{"formula": "I2Li4PbSe2", "sg": "P4/mmm, No. 123", "case": "neutral Pb_Se, 36-atom cell", "xc": "DFT-PBEsol", "mean outward NN displacement Δr around the defect [Å]": 0.148, "largest displacement magnitude among host-lattice atoms [Å]": 1.332}
{"formula": "GeSi3", "sg": "P3m1, No. 156", "case": "neutral V_Ge (site 4 of 4), 48-atom cell", "xc": "DFT-r2SCAN", "mean outward NN displacement Δr around the defect [Å]": -0.314, "largest displacement magnitude among host-lattice atoms [Å]": 0.395}
{"formula": "body-centered cubic lithium metal", "case": "neutral V_Li, 54-atom cell", "xc": "DFT-PBE", "mean outward NN displacement Δr around the defect [Å]": -0.193, "largest displacement magnitude among host-lattice atoms [Å]": 0.193}
{"formula": "Zn4ZrP2As2", "sg": "P4/mmm", "case": "neutral Zn-on-Zr antisite, 36-atom cell", "xc": "DFT-PBE", "mean outward NN displacement Δr around the defect [Å]": 0.017, "largest displacement magnitude among host-lattice atoms [Å]": 0.182}